DFT results

r²SCAN predicts that FeMn2Rh3 (P4/mmm, tetragonal) has an interband ε2 (3 eV) of 16 and an interband ε2 (5 eV) of 8.3.